At the DFT-r2SCAN level, an extra Rh atom in amorphous SiO2 of low density (charge 0, mean over cells' lowest sites) (remark: the glass is a bond-switching model) shows a Bader charge on the Rh atom of -0.01 e and a total magnetic moment of 1 μ_B.